{"compound": "amorphous SiO2 surface with Si-CH3 species at an areal density of 4.1 nm⁻²", "system": "O atom (in C3H6O2; bonded to H and C; donating an H bond to O) of reacted EtCOOH (turned into C4H9O2 (with CH3 from the slab, on Si)), at a coverage of 0.69/nm²", "method": "PBEsol ΔSCF on r2SCAN+rVV10 geometries", "remark": "its lab check passed, but had no case like this; one small patch, and a learned potential made the glass; other products may be lower", "core-level O 1s binding energy (from the vacuum level of the adsorbate-free surface, calibrated to one measured line) [eV]": 537.89, "core-level O 1s binding-energy shift (relative to the substrate's own line) [eV]": 0.58}
{"compound": "β-Si3N4(0001) with surface densities of 6.0 nm⁻² for NH2 and 6.0 nm⁻² for NH", "system": "band of the scissor of NH2 bonded to Si (one mode per cell) at the reacting site before the step N-H* + SiH2I2 → N-SiH2I* + HI, A_cell = 1.5 nm²", "method": "rev-vdW-DF2", "remark": "such values missed their lab check in r2SCAN+rVV10", "harmonic wavenumber [cm-1]": 1479}
{"compound": "low-density amorphous structure of InGaZnO4 at 4.75 grams per cubic centimetre", "system": "In atom (bonded to 5 O; 3.93 Å from the defect) at interstitial H (charge -1; as H on metal; nearest metals Ga at 1.6 Å, In at 2.9 Å, Zn at 2.9 Å, In at 3.1 Å and Zn at 3.1 Å)", "method": "LAK on r2SCAN geometries", "remark": "such values missed their lab check, which had only other elements; a learned potential made the glass; the structure isn't a minimum in HSE06; usually not the lowest form at this charge; includes a lasting rearrangement of the glass", "quadrupole coupling C_Q of ¹¹⁵In [MHz]": -163}
{"compound": "epitaxial Nb strained to the in-plane lattice of Pd(110)", "method": "r2SCAN+rVV10", "remark": "this method missed its lab check on wetting; the slab's magnetism may be an artefact", "energy per atom to bury the first monolayer under the substrate's top layer [eV]": -0.99}
{"compound": "c-Si", "system": "complex formed by Sn at a substitutional site and N at a substitutional site, lowest formation energy configuration for each q", "method": "DD-r2SCAN", "lowest principal value of the elastic dipole (positive if it expands the crystal) (charge +1, Fermi level at the valence band top) [eV]": -9.0, "middle principal value of the elastic dipole (positive if it expands the crystal) (charge +1, Fermi level at the valence band top) [eV]": -9.0, "highest principal value of the elastic dipole (positive if it expands the crystal) (charge +1, Fermi level at the valence band top) [eV]": -6.6}
{"compound": "isolated Pt atom on defective free-standing ML 1T-TiS2 (one V_S, upper S sublayer)", "method": "HSE06+rVV10 on r2SCAN+rVV10 geometries", "remark": "not checked against measurements", "barrier to pass through the sheet from where it lands (from above) [eV]": 2.06, "barrier to pass through the sheet from where it lands (from below) [eV]": 1.46}
{"compound": "As DB with three Ga back bonds near the HfO2/(110) GaAs interface", "system": "1.1 Å into the GaAs from interface 2, lower (110) face of GaAs against HfO2", "method": "TASK", "remark": "one site in one model; the same calculation in HSE06 failed its lab check on Si and SiC", "effective correlation energy U (charge 0) [eV]": 0.89}
{"compound": "single W-for-Co substitution 0.2 Å under the mixed Al–Co termination of CoAl(110)", "method": "RPBE on rescaled rev-vdW-DF2 geometries", "remark": "the same calculation in rev-vdW-DF2 missed its lab check on pure metals", "substitution energy (W taken from solid W, Co returned to ferromagnetic solid Co) [eV]": 2.10, "segregation energy (from the like site 4.1 Å deep, negative if this site is favored) [eV]": -0.76}